Calculated properties

formula  symmetry  case  method  remark  energy of formation [eV]
Ca2Ir2GaSi  P4mm  neutral Si-on-Ga antisite, 24-atom cell, from the pure elements  HSE  doubtful: it includes the strain energy of another functional's geometry  -0.53
Ti3VWC5  #160  neutral missing Ti atom (Va(Ti)) (site 3 of 3), 40-atom supercell, referenced to the pure elements  HSE  doubtful: it includes the strain energy of another functional's geometry  8.12
In4Ga2PAs5  Pmm2  neutral As vacancy (site 4 of 5), 24-atom cell, from the pure elements  DFT-LDA  doubtful: it includes the strain energy of another functional's geometry  2.33
Ti2HfNb2C5  R3m  neutral Nb-on-Ti antisite (site 2 of 2), 40-atom cell, from the pure elements  WC  doubtful: it includes the strain energy of another functional's geometry  0.41
NaBaHgBi  #216  neutral missing Na atom (VNa), 32-atom supercell, referenced to the pure elements  optB88-vdW  doubtful: it includes the strain energy of another functional's geometry  1.89
La2SbSe  #123  neutral missing Se atom (VSe), 32-atom supercell, referenced to the pure elements  r²SCAN  -  5.25
Sr2Pd3AuGa4  #115  neutral native Au interstitial (Au(i)), 30-atom supercell, referenced to the pure elements  HSE  doubtful: it includes the strain energy of another functional's geometry  0.87
YLu2ScO6  #146  neutral missing Lu atom (VLu) (site 1 of 2), 30-atom supercell, referenced to the pure elements  r2SCAN+D3(BJ)-ATM  -  14.30
Zr2GaSb3  #115  neutral missing Sb atom (VSb) (9-fold site), 24-atom supercell, referenced to the pure elements  SevenNet-0 (machine-learned potential)  -  2.10
Sr3NiAl3Ge2  P31m  neutral Ge vacancy, 27-atom cell, from the pure elements  mBEEF  doubtful: it includes the strain energy of another functional's geometry  0.49
ordered Sc3.5Ga1.5N  #65  neutral missing Sc atom (VSc) (site 1 of 4), 24-atom supercell, referenced to the pure elements  r²SCAN  -  2.58
B8N3P4As  #25  neutral antisite B on the As sublattice (BAs), 64-atom supercell, referenced to the pure elements  SOGGA  doubtful: it includes the strain energy of another functional's geometry  0.14